Simulation summary

Crystal & Symmetry & System & Theory & CBM depth below vacuum [eV] \\
\hline
GaAgP$_2$S$_6$ & C2, monoclinic & free-standing 2D crystal, 1 monolayer & TASK & 3.8 \\